bare Mo(110) surface, MoF6 adsorbed on a full inhibitor layer of butanethiol (bound by BuSH → C4H9S* + ½ H2; 5.9 per nm²), 1.54 nm² supercell | transition-state theory on rev-vdW-DF2//r2SCAN+rVV10 (remark: not checked against measurements; each molecule is taken to wait as the bound ion; the adsorbed precursor is ionized, so this holds only at about one per cell; with estimated vibrations) | molecular desorption activation energy from the local Arrhenius slope at 400 °C: 1.13 eV | log10 of the first-order rate constant for molecular desorption in s⁻¹ at 250 °C: 4.4 | log10 of the first-order rate constant for molecular desorption in s⁻¹ at 400 °C: 6.9 | log10 of the first-order rate constant for molecular desorption in s⁻¹ at 550 °C: 8.4
bare Ru(0001), bis(ethylcyclopentadienyl)ruthenium adsorbed on a full inhibitor layer of (dimethylamino)dimethyl(octyl)silane (bound by SiMe2(nOct)(NMe2) → SiC12H28N* + ½ H2; 1.9 per nm²), less one molecule per cell,, 1.57 nm² cell | transition-state theory on optB88-vdW//r2SCAN+rVV10 (remark: not checked against measurements; the reference layer relaxed to a lower form; with estimated vibrations) | molecular desorption activation energy from the local Arrhenius slope at 250 °C: 1.28 eV | log10 of the first-order rate constant for molecular desorption in s⁻¹ at 150 °C: 3.0 | log10 of the first-order rate constant for molecular desorption in s⁻¹ at 250 °C: 5.9 | log10 of the first-order rate constant for molecular desorption in s⁻¹ at 350 °C: 7.9
bare W(110) surface, ZrCl4 adsorbed on a full inhibitor layer of aniline (bound by aniline → C6H6N* + ½ H2; 2.7 per nm²), 1.48 nm² supercell | transition-state theory on rev-vdW-DF2//r2SCAN+rVV10 (remark: not checked against measurements; with estimated vibrations) | molecular desorption activation energy from the local Arrhenius slope at 250 °C: 0.52 eV | log10 of the first-order rate constant for molecular desorption in s⁻¹ at 150 °C: 11.4 | log10 of the first-order rate constant for molecular desorption in s⁻¹ at 250 °C: 12.6
bare cubic TaN(100), distorted, tetrakis(dimethylamido)hafnium adsorbed on a full inhibitor layer of bis(dimethylamino)dimethylsilane (bound by SiMe2(NMe2)2 → SiC4H12N* + C2H6N*; 1.3 per nm²), less one molecule per cell,, 1.54 nm² cell | transition-state theory on optB88-vdW//r2SCAN+rVV10 (remark: not checked against measurements; its electronic state is in doubt; the ideal slab's distortion is peculiar to this cell; with estimated vibrations) | molecular desorption activation energy from the local Arrhenius slope at 250 °C: 3.35 eV | log10 of the first-order rate constant for molecular desorption in s⁻¹ at 150 °C: -14.3 | log10 of the first-order rate constant for molecular desorption in s⁻¹ at 250 °C: -6.6 | log10 of the first-order rate constant for molecular desorption in s⁻¹ at 350 °C: -1.5